Compound, System, Functional, Remark, Average distance between the defect N and its 3 neighbouring Ga atoms in a supercell of 64 lattice sites sampled at a single k-point [Å]
gallium phosphide, "complex formed by a N atom occupying a P lattice site and a Ga monovacancy (N(P)–V(Ga)), charge -1, C3v symmetry", PBEsol at r²SCAN's lattice, the cell may be too small, 1.907